With GFN1-xTB (tight binding), we obtain for BN [P6̄m2] (remark: doubtful) a harmonic mean of the directional hole effective masses of 1.854 m0.
With DFT-LDA, we obtain for ordered GaSe₀.₅S₀.₅ [P3m1] (4.5 GPa) a V/N of 19.9 Å³/atom.